Simulation summary

Task: estimate the DFT (r2SCAN) result for Pt6 V1 Zn1 (No. 123).
Answer: nearest neighbours (Pt–Pt) 2.73 Å, nearest neighbours (V–Pt) 2.73 Å and nearest neighbours (Pt–Zn) 2.75 Å

Q: What does DFT (r2SCAN) give for Co2 Ge2 Mg1 Y1 (No. 164)?
A: The bulk modulus is 104 GPa.

Q: What does r2SCAN+U give for Fe2 Mg1 O6 Pb1 (No. 146)?
A: The electron mass (in the ab plane) is 0.36 m_e and the electron mass (along c) is 0.67 m_e.

Q: What does r2SCAN+U shifted to the HSE06 gap give for Ac1 B4 O12 V3 (No. 146)?
A: The onset of direct absorption at 1 per μm is 3.11 eV, the calculated onset above band gap is 0.09 eV, the onset of direct absorption at 10 per μm is 3.49 eV, the direct absorption at 589 nm is 0.00 per μm and the efficiency of an ideal solar cell 0.5 μm thick by direct absorption is 2.9 %.

Q: What does r2SCAN+rVV10 give for C2H8AgClN2O4 (P21/c)?
A: The bulk modulus is 23 GPa.

Task: estimate the DFT (r2SCAN) result for Bi1 Eu2 S4 (No. 62).
Answer: energy of formation -1.64 eV per atom

Q: What does DFT (r2SCAN) give for Nb4 Ta3 (No. 139)?
A: The mean Bader charge (Ta) is -0.11 e and the mean Bader charge (Nb) is 0.08 e.

Q: What does r2SCAN+rVV10 give for ordered LaSbTe0.5S0.5 (No. 99)?
A: The field gradient Vzz (Sb) is -45.0 ×10²¹ V/m², the field gradient's asymmetry (Sb) is 0.01, the quadrupole coupling size (Sb) is 591 MHz, the highest NQR line (Sb) is 177 MHz, the field gradient Vzz (Te) is -5.47 ×10²¹ V/m² and the field gradient's asymmetry (Te) is 0.00.